Simulation summary

## Pt8W(001) surface (I4/mmm), slab thickness = 7.8 Å
DFT-PBEsol results
γ_surf: 2.5 J/m2